| Crystal | Theory | Remark | φBn [eV] | φBp [eV] |
|---|---|---|---|---|
| Fm-3m Pd(111) on Ibam Ba2ZnSb2(010) | r²SCAN+rVV10 with HSE06 band edges | this method failed a lab check: a barrier's change between two metals on one substrate | 0.33 | 0.29 |